{"compound": "B2 AuLu", "system": "+3% biaxial strain parallel to (001), zero out-of-plane strain", "method": "PBE+D3(BJ)", "lowest optical phonon at the zone centre (negative if imaginary) [cm⁻¹]": 76.63}